Computed values

Formula & Symmetry & System & Functional & Closest H-Cu contact [Å] \\
\hline
copper & Fm-3m, no. 225 & Ru-H pair (Ru on Cu's site and interstitial H), supercell of 108 sites, pair distance 1.69 Å, 3 shared host neighbours, H with 3 neighbouring Cu & r²SCAN & 1.66 \\